α-cristobalite SiO<sub>2</sub>(101) surface with 4.9 single silanol groups per nm², band of the O-H stretch of OH bonded to Si (3 modes per cell) at the reacting site before the step O-H* + SiPh(OMe)3 → O-SiPh(OMe)2* + MeOH, A<sub>cell</sub> = 1.6 nm²; rev-vdW-DF2 (remark: not checked against measurements); infrared intensity (per cell, field normal to the surface) 8.2 km/mol